| crystal | symmetry | method | formation energy per atom [eV atom⁻¹] |
|---|---|---|---|
| CuAgSb2S4 | No. 31 | HSE06 | -0.25 |